Computed values

formula	space group	system	functional	remark	defect formation energy [eV]
LaSnBi2	P4/mmm	neutral Bi-on-Sn antisite, 32-atom cell, from the pure elements	HSE06	doubtful: it includes the strain energy of another functional's geometry	-0.18
Tl5Te2Br	I4/mcm	neutral Tl vacancy (12-fold site), 32-atom cell, from the pure elements	r²SCAN	doubtful: a label or description may not fit the structure that was computed	1.08
CdSn3Se4	R-3m, #166	neutral interstitial copper, 32-atom cell, from the pure elements	WC	doubtful: it includes the strain energy of another functional's geometry	0.69
LaScPd2	P4/mmm, #123	neutral lanthanum on the palladium site, 32-atom cell, from the pure elements	PBEsol	-	2.21
TiPtCuAl	F-43m, #216	neutral aluminum on the platinum site, 32-atom cell, from the pure elements	r²SCAN	-	2.44
Si8C7Ge	Amm2, #38	neutral vacant carbon site (site 2 of 4), 32-atom cell, from the pure elements	PET-OMat-S (machine-learned potential)	-	3.94
Sc2FePt	Fm-3m, #225	neutral platinum on the iron site, 32-atom cell, from the pure elements	HSE06	doubtful: it includes the strain energy of another functional's geometry	-5.03
Y2ScN3	Cmc2_1, #36	neutral vacant yttrium site, 36-atom cell, from the pure elements	r²SCAN	-	9.64
Nb13W3	Amm2	neutral Nb vacancy (site 7 of 7), 32-atom cell, Nb-rich	r2SCAN+D3(BJ)-ATM	doubtful: it includes the strain energy of another functional's geometry	3.08
potassium octahydrotriborate	Cmcm, #63	neutral vacant potassium site, 72-atom cell, from the pure elements	PBEsol	-	4.91
Ta2WMo2Si3	C2/c, #15	neutral vacant silicon site (next to 4 Mo, 2 Si and 4 Ta), 32-atom cell, from the pure elements	r2SCAN+D3(BJ)+SOC	doubtful: it includes the strain energy of another functional's geometry	3.01
InAl2P3	P3m1, #156	neutral vacant aluminum site (site 1 of 4), 48-atom cell, from the pure elements	PBEsol	-	4.63
Pt5SnSb	P4/mmm	neutral Pt vacancy (10-fold site), 28-atom cell, from the pure elements	BEEF-vdW	doubtful: it includes the strain energy of another functional's geometry	0.45
ScZr9In2	P4/mmm, #123	neutral zirconium on the indium site, 24-atom cell, from the pure elements	LDA	doubtful: it includes the strain energy of another functional's geometry	1.57
magnesium hafnate	R-3, #148	neutral magnesium on the hafnium site, 70-atom cell, from the pure elements	HSE06	doubtful: it includes the strain energy of another functional's geometry	8.88
InGaNAs	Pmm2	neutral Ga vacancy, 32-atom cell, from the pure elements	optPBE-vdW	doubtful: it includes the strain energy of another functional's geometry	0.94
Hf4IrZn3	Pmmm, #47	neutral iridium on the hafnium site (next to 8 Zn), 32-atom cell, from the pure elements	PBEsol	-	0.75
Sc7NiCl12	R-3, #148	neutral vacant scandium site (next to 5 Cl and 1 Ni), 40-atom cell, from the pure elements	HSE06	doubtful: it includes the strain energy of another functional's geometry	2.09
Ba2IrO6	P6_3mc, #186	neutral vacant barium site (site 1 of 2), 54-atom cell, from the pure elements	BLYP	doubtful: it includes the strain energy of another functional's geometry	8.69
VB3	C2/m, #12	neutral vacant boron site (7-fold site), 24-atom cell, V-rich	rMS-RPBEl	doubtful: it includes the strain energy of another functional's geometry	2.01
Ta2NbSb	P42/mmc	neutral Sb vacancy, 32-atom cell, from the pure elements	PET-MAD-S 1.6 (machine-learned potential)	-	4.66
CuInAl4O8	F-43m, #216	neutral copper on the aluminum site, 56-atom cell, from the pure elements	HSE06	doubtful: it includes the strain energy of another functional's geometry	5.99
Ga3AlN2As2	Pm, #6	neutral aluminum on the arsenic site (next to 1 Al and 3 Ga), 32-atom cell, from the pure elements	PBEsol	-	1.11
Ba2Pt6GaGe	R-3m, #166	neutral vacant barium site, 30-atom cell, from the pure elements	HSE06	doubtful: it includes the strain energy of another functional's geometry	4.02